Calculated properties

Q: What does RPBE//rev-vdW-DF2 give for CH₃CH₂CH adsorbed on the Si-terminated C54 TiSi₂(111) surface (remark: the same calculation in rev-vdW-DF2 missed its lab check)?
A: The formation energy (against CH4(g) and H2(g)) is 2.98 eV.

Task: estimate the optB88-vdW//rev-vdW-DF2 result for Al(N(CH₃)₂)/IrAl(110) (Al/Ir-terminated) (remark: the same calculation in rev-vdW-DF2 missed its lab check).
Answer: formation energy (against Al(s), CH4(g), NH3(g) and H2(g)) -0.50 eV

Q: What does r²SCAN+rVV10//rev-vdW-DF2 give for CH₂CC(O)CHCCC* on Ir(211) (remark: the same calculation in rev-vdW-DF2 missed its lab check)?
A: The formation energy (against CH4(g), H2O(g) and H2(g)) is 8.71 eV.

Q: What does HSE06 (relaxed in HSE06) give for substitutional N on the O site in amorphous In-Zn-O (In:Zn = 1:2) (n-type limit (EF at the CBM), ½N₂ and ½O₂ reservoirs, O site with pre-defect bonds Zn–O 1.92, 1.99, 2.06 Å and In–O 2.28 Å) (remark: a learned potential made the glass; not checked against measurements, and a related check on crystals missed; one site in one model)?
A: The formation energy (charge +1) is 4.37 eV, the formation energy (charge 0) is 4.34 eV and the formation energy (charge -1) is 3.93 eV.

Q: What does rev-vdW-DF2 give for CCHCHCHCC adsorbed on Ru(10-15) (remark: this method missed its lab check)?
A: The formation energy (against CH4(g) and H2(g)) is 4.84 eV.

Q: What does rev-vdW-DF2 give for the atomic O adsorbate on the Si-terminated PtSi(011) slab (axis setting b < a < c) (remark: this method missed its lab check; the surface itself rearranges)?
A: The formation energy (against H2O(g) and H2(g)) is -0.41 eV.

Task: estimate the r²SCAN result for H_i near the SiO₂/Si₀.₇₅Ge₀.₂₅(001) interface, Si₀.₇₅Ge₀.₂₅ strained to Si (1.9 Å into the amorphous SiO2 from interface 2, bonded to 1 O at charge +1, bonded to 1 Si at charge -1, Fermi level at the VBM of Si0.75Ge0.25, against H2 molecules) (remark: one site in one model; a lower state of another sort isn't counted; the H stays a proton, with its electrons on the stack's own atoms; not checked against measurements).
Answer: formation energy (charge 0) 1.51 eV

Task: estimate the HSE06 result for substitutional F on the O site in amorphous In-Zn-O (In:Zn = 5:1) (O site originally coordinated by Zn (2.07 Å) and three In (2.16, 2.19, 2.33 Å), EF at the CBM, referenced to ½F₂ and ½O₂) (remark: a learned potential made the glass; not checked against measurements; one site in one model).
Answer: formation energy (charge +1) -1.41 eV